* isolated slab with 6 metal-atom layers built from bulk P42/nmc Hf0.5Zr0.5O2 in the (001) orientation, indices defined for lattice constants 3.6, 3.6, 5.2 Å, hafnium and zirconium occupying alternate planes, double-sided adsorption with 4 H2O per side in a 26 Å² cell: r²SCAN+rVV10 (remark: not checked against measurements; it may have no barrier to the lower form; some molecules are loosely bound and turn easily; sensitive to the arrangement of H; only metastable) separation of cation layers 1 and 2 (layer 1 at the face with the higher vacuum level) 2.586 Å, separation of cation layers 2 and 3 (layer 1 at the face with the higher vacuum level) 2.591 Å, separation of cation layers 3 and 4 (layer 1 at the face with the higher vacuum level) 2.590 Å, separation of cation layers 4 and 5 (layer 1 at the face with the higher vacuum level) 2.591 Å, separation of cation layers 5 and 6 (layer 1 at the face with the higher vacuum level) 2.584 Å